Mo3RuPt2Si3 (P3m1), on the lattice of Mo3RuNi2Si3; GGA-PBE; mean nearest-neighbour distance 2.420 angstrom; average of the 8 shortest interatomic distances from the Pt site 2.493 angstrom